Calculated properties

* α-silicon nitride [P31c], silver at an interstitial site, with the pure elements as reservoirs: rev-vdW-DF2 with HSE06 band edges (remark: a lower state may be missing; not checked against measurements) defect formation enthalpy with the Fermi energy at midgap 2.52 eV, energetically most favorable charge state, Fermi level halfway between VBM and CBM 1 e
* the gas-phase protolysis HfCl4 + N2H4 → Hf(NH2NH)Cl3 + HCl: transition-state theory with Eckart tunneling on PBE0-D3(BJ)//ωB97X-D3(BJ) (remark: the same calculation in ωB97M-V missed its lab check on rates) log₁₀[k∞(100 °C)/(cm³ molec⁻¹ s⁻¹)] -15.8, log₁₀[k∞(200 °C)/(cm³ molec⁻¹ s⁻¹)] -15.4, log₁₀[k∞(300 °C)/(cm³ molec⁻¹ s⁻¹)] -15.1, log₁₀[k∞(400 °C)/(cm³ molec⁻¹ s⁻¹)] -14.8
* wurtzite-structure AlN containing 16.7 at.% zinc and 16.7 at.% titanium relative to total cations, stress-free, one quasi-random Al32Zn8Ti8N48 cell, single domain: DFT (LDA) (remark: not checked against measurements) piezoelectric tensor element e33 1.81 C/m², piezoelectric tensor element e31 -0.62 C/m², piezoelectric tensor element e15 -0.28 C/m², e31,f piezoelectric coefficient of a substrate-clamped film -1.44 C/m²
* gold [Fm-3m], exchange of a solute Rh atom with a neighboring Au vacancy, 2.92 Å jump with fractional vector 0, 0.5, 0.5: PBEsol + a wind-force scattering model (remark: the same calculation in r2SCAN missed its lab check; may depend on the cell's size) electromigration wind-force coefficient K, Z*_wind × ρ, with j parallel to the jump vector (negative = force in the direction of electron flow) -251 uOhm cm
* 4H-silicon carbide, magnesium substituting for silicon complexed with hydrogen at an interstitial site, 4H polytype, charge 0, spin 1/2, on the quasi-cubic site of Si, about C1 symmetry, nucleus: Mg with 1 H at 1.75 Å and 5 C at 2.00 to 2.60 Å, part of the defect, 2.07 Å from the atom with the most spin: PBEsol on HSE06 geometries (remark: rough, as it's sensitive to the k-mesh; the isotropic part lacks core polarization) ²⁵Mg Fermi contact term a_iso 3.03 MHz, ²⁵Mg axial hyperfine parameter b (A∥ = a + 2b) -3.10 MHz
* wurtzite Al₀.₈₃Sc₀.₁₇N:O with 12.5% anion-site substitution and 4.17% of cation sites vacant for charge compensation, stress-free, one quasi-random Al38Sc8N42O6 cell: r2SCAN+rVV10 (remark: this method missed its lab check) basal-plane high-frequency permittivity ε∞,11, 3 ∥ c 4.36, εzz^∞ (z ∥ c) 4.58
* α-aluminum oxide, chlorine substituting for oxygen complexed with chlorine substituting for oxygen, charge 0, atom: Al with 4 O at 1.78 to 1.93 Å and 2 Cl at 2.28 to 2.30 Å, 2.3 Å from the defect: HSE06 ΔSCF on r2SCAN geometries (remark: such values missed their lab check, which had only other elements) Al 2p XPS chemical shift relative to the defect-free host 0.23 eV
* Cp-covered CoSi₂(111) surface terminated by Si, 1.49 nm² cell: rev-vdW-DF2 (remark: a forced packing, past saturation) work function of the adsorbate-covered surface at 6.1 per nm² 4.02 eV, average Bader charge per adsorbate at a coverage of 6.1 nm⁻² -0.60 e
* the gas-phase dissociative electron attachment e⁻ + W(OMe)4 → W(OMe)3 + OCH3⁻: PBE0-D3(BJ)//ωB97X-D3(BJ) (remark: not checked against measurements) Eth (thermochemical, 0 K) 2.61 eV
* ZrO₂:(Gd,F) in the polar Pca2₁ phase, 12.5% cation-site Gd and 6.25% anion-site F, stress-free, one quasi-random Zr28Gd4O60F4 cell, single domain, axis 1 the long one and 3 along the polarization as counted from fluorite: DFT-r2SCAN (remark: not checked against measurements) elastic stiffness C11 331 GPa, elastic stiffness C22 361 GPa, elastic stiffness C33 357 GPa, elastic stiffness C23 126 GPa, elastic stiffness C13 104 GPa, elastic stiffness C12 130 GPa
* pristine NiAl(110), F atom (bonded to Ti) of intact adsorbed TiF4, coverage 1.08 per nm²: PBEsol ΔSCF on r2SCAN+rVV10 geometries (remark: not checked against measurements) F 1s binding energy shift relative to F bonded to Ti in gas-phase TiF₄ (work function of the adsorbate-free surface added) -3.70 eV
* dissociative electron ionisation of an isolated HfF₄(OH₂) molecule giving neutral HfF₃(OH₂), F⁺ and 2 outgoing electrons: r2SCAN-D4//ωB97X-D3(BJ) (remark: not checked against measurements) Eth (thermochemical, 0 K) 24.47 eV
* amorphous-phase InGaZnO₄, O atom (bonded to 2 In and 1 Ga; 3.91 Å from the defect) at interstitial H (charge -1; as H on metal; nearest metals In at 1.9 Å, In at 2.0 Å, Zn at 3.3 Å, Zn at 3.3 Å and Ga at 3.3 Å): HSE06 on r2SCAN geometries (remark: such values missed their lab check; a learned potential made the glass; usually not the lowest form at this charge) ¹⁷O quadrupolar coupling constant C_Q -5.24 MHz
* clean Ru(0001), C atom (bonded to 2 H, C and Ga, and to Ru of the surface; one of 3 alike) of intact adsorbed GaEt3, coverage 0.99 per nm²: r2SCAN ΔSCF on r2SCAN+rVV10 geometries (remark: not checked against measurements; at best metastable, as a reacted form is lower) core-level C 1s binding-energy shift (relative to C bonded to 2 H, C and Ga in gaseous GaEt3, after adding the adsorbate-free surface's work function) -0.92 eV, initial-state part of the C 1s shift (relative to C bonded to 2 H, C and Ga in gaseous GaEt3, after adding the adsorbate-free surface's work function) 1.80 eV, final-state (screening) part of the C 1s shift (relative to C bonded to 2 H, C and Ga in gaseous GaEt3, after adding the adsorbate-free surface's work function) -2.72 eV
* interstitial H near the interface of SiO2 on Si0.5Ge0.5(001) strained to Si, 8.4 Å into the Si0.5Ge0.5 from interface 1, bonded to 1 Ge + 1 Si at charge +1, bonded to 1 Si at charge -1: HISS (remark: one site in one model; a metastable level in HSE06; the same calculation in HSE06 missed its lab check) defect transition level (+1/0) above EV of Si₀.₅Ge₀.₅ 0.74 eV, defect transition level (0/-1) above EV of Si₀.₅Ge₀.₅ 0.20 eV
* CdI2-type vanadium diiodide [P-3m1]: rev-vdW-DF2 (remark: open d shells are described poorly without a U) top of the phonon spectrum, neglecting LO/TO splitting 216 1/cm, E_ZPE 0.022 eV atom⁻¹, molar vibrational entropy at 298 K (per mole of formula units) 126.6 J/(mol K)